bare W(110) surface, surface W atom (bonded to H and 10 W, and to Si of the adsorbate; 0.1 Å above the adsorbate-free surface's top heavy atom) beside reacted SiH(NMe2)3 (split into C6H18N3Si (on W) and H (on W)), coverage 0.88 per nm² / PBEsol ΔSCF on r²SCAN+rVV10 geometries (remark: its lab check passed, but had no case like this; other products may be lower) / binding energy Eb of the tungsten 4f7/2 level with respect to the Fermi energy after calibration to one experimental line 31.09 eV / ΔBE(W 4f7/2) vs. the substrate peak -0.30 eV